DFT results

With r²SCAN, we obtain for In$_{2}$CaTe$_{3}$S in C2 (remark: doubtful: the cell and its end members may not have kept one structure) an energy relative to the composition-weighted average of CaIn$_{2}$Te$_{4}$ and CaIn$_{2}$S$_{4}$ in their I422 forms of 32.41 meV/atom.